DFT results

PBEsol run on AuInZr, (10-10) surface slab, thickness t ≈ 12 Å (ordered-cell indices), Ag substitution at the outermost Au sites finished: ⟨dNN⟩ = 2.762 Å, thickness t measured between outermost atomic centres = 10.63 Å, substituent–host NN distance in the slab = 2.719 Å
HSE03 run on Cs2PdS2 in Cmc2_1, (010) surface plane, 12.5 Å thick film finished: EA = 1.68 eV
PET-OMat-S (machine-learned potential) run on Ge2SSe7SiSn in P1 finished: enthalpy of formation = -0.33 eV per atom
r2SCAN run on AgIn3Ir2Y3 in P-62m (remark: doubtful) finished: electronic density of states near the Fermi level (within about 0.2 eV) = 0.566 states/eV per atom
r2SCAN run on Li2Tl in Cmcm, Pb substituting for Tl (Pb_Tl), 1/12 substitution finished: electronic density of states near the Fermi level (within about 0.4 eV) = 0.267 states/eV per atom
HISS run on Ca2CdI6 in C2/m, two-dimensional (2D) nanosheet, 3-layer finished: computed minimum direct band gap = 4.073 eV
r2SCAN run on LaGe in Cmcm, (100) surface, 4.5 Å film finished: electronic density of states near the Fermi level (within about 0.2 eV) = 0.563 states/eV per atom
LAK run on Ge10SiSn in Cm, neutral Ge vacancy (V_Ge) (site 4 of 10), 36-site supercell, all Δμ = 0 relative to the elemental phases (remark: doubtful: it includes the strain energy of another functional's geometry) finished: formation energy = 2.45 eV
r²SCAN+rVV10 run on Ag2ZnSnS3Te in P1, As substituting for Te, 1 in 4 finished: net μ_spin per cell = 1 μ_B, maximum atom-resolved spin moment = 0.283 μ_B
r²SCAN+D4 run on SiO2 (silicon dioxide) in C2/m, Ga substituting for Si (Ga_Si) (site 2 of 3), 1/12 substitution (remark: doubtful: it includes the strain energy of another functional's geometry) finished: energy of substitution = 6.32 eV
MS0 run on Bi2IO4Pr in P4/mmm, neutral I vacancy (V_I), 32-site supercell, all Δμ = 0 relative to the elemental phases (remark: doubtful: it includes the strain energy of another functional's geometry) finished: formation energy = 2.68 eV
PBEsol run on Ca3Mg3In2 in P-62m, (10-10) surface, 6.9 Å film (remark: doubtful) finished: electronic density of states near the Fermi level (within about 0.2 eV) = 0.790 states/eV per atom
PBEsol run on WVO4 in I41md, (110) surface, 9.4 Å film finished: electronic density of states near the Fermi level (within about 0.2 eV) = 0.374 states/eV per atom
r2SCAN run on RuB (ruthenium monoboride) in Immm, (010) surface plane, 9.8 Å thick film finished: γ_surf = 3.22 J/m^2
HSE06 run on CaAg2SnS4 in I-42m, neutral S-on-Sn antisite, 32-atom cell, from the pure elements (remark: doubtful: it includes the strain energy of another functional's geometry) finished: formation energy = 4.10 eV
LDA run on SSe4Sn5 in I4/mmm, (100) surface plane, 8.4 Å thick film finished: VBM depth below vacuum = 4.69 eV
PBEsol run on SSc2Te in R3m, (11-20) surface plane, 7.5 Å thick film finished: electronic density of states near the Fermi level (within about 0.2 eV) = 0.790 states/eV per atom
r2SCAN run on Ba3Sn2Zn2 in C2/m, neutral Sn vacancy (V_Sn), 28-atom host supercell finished: average nearest-neighbor outward relaxation at the defect site = 0.029 Å, largest displacement magnitude among host-lattice atoms = 0.154 Å
PET-OMat-S (machine-learned potential) run on Au3Ba4 in R-3m finished: second-order elastic constant C44 = 11.55 GPa, Poisson's ratio νH in the Hill approximation = 0.340, polycrystalline P-wave velocity = 2.181 km s⁻¹, isotropic aggregate VS = 1.073 km s⁻¹, Debye temperature from elastic constants = 107.0 K
PET-OMAD-S (machine-learned potential) run on Ag2LaSn2 in P4/nmm finished: enthalpy of formation = -0.46 eV per atom
DD-r²SCANH run on Mg2SiO4 in P-3m1, Mn substituting for Mg (site 1 of 2), 1 in 12 finished: computed largest eigenvalue gap in the neighborhood of the Fermi level = 7.848 eV, computed energy of the lowest unoccupied state relative to the highest occupied state = 7.848 eV, net μ_spin per cell = 5 μ_B, maximum atom-resolved spin moment = 4.683 μ_B [experiment: undoped Mg2SiO4 (forsterite, Pnma): band gap 8.7 eV (300 K, normal-incidence specular reflectance)]
SOGGA run on Hf4Se7Te in P3m1 finished: electronic density of states near the Fermi level (within about 0.4 eV) = 0.198 states/eV per atom
HSE06 run on Ca4PSn in P4/mmm, neutral Ca antisite on the Sn site (Ca_Sn), 24-site supercell, all Δμ = 0 relative to the elemental phases (remark: doubtful: it includes the strain energy of another functional's geometry) finished: formation energy = 5.64 eV
r²SCAN+SOC run on CuLaO3 in R-3c, As substituting for Cu (As_Cu), As doping level: 25% finished: electronic density of states near the Fermi level (within about 0.4 eV) = 0.245 states/eV per atom